Calculated properties

Formula & Case & Functional & Remark & Barrier to passage of the molecule through the surface layer, measured from the gas phase [eV] \\
\hline
MoF₅/CH₃-covered tetragonal MoSi₂(112) (Si-terminated, 6.5 CH₃/nm²) & 1.24 nm² cell & optB88-vdW//rev-vdW-DF2 & the layer has a lower arrangement that the search missed; may include a further rebuilding of the surface; a rough estimate, and no saddle & -0.08 \\
CoCp(CO)2 adsorbed on Si-terminated CoSi2(111) precovered with 6.1 I per nm² & 1.49 nm² cell & RPBE//rev-vdW-DF2 & the search may have missed a lower arrangement of the layer; a rough estimate, and no saddle; the path's top lies elsewhere & 2.87 \\
Ru(CO)₅ on C₂H₅-covered, Al-terminated RuAl(100) (C₂H₅ coverage 5.0 nm⁻²) & 1.61 nm² cell & optB88-vdW//rev-vdW-DF2 & a rough estimate, and no saddle & 0.69 \\